Computed values

formula, system, theory, remark, transition-state energy relative to the isolated neutral dangling bond and gas-phase HF [eV]
trivalent Si center back-bonded to two N atoms and one O atom near the Si(001)/Si2N2O interface, "3.4 Å into the amorphous Si2N2O from interface 2, total charge 0, reaction: Si• + HF → Si-F + H", r²SCAN+rVV10, "one path at one site in one model; the released atom ends up bonded, not free; an end point may not be fully relaxed; more than one step, with one saddle converged; not checked against measurements", 0.88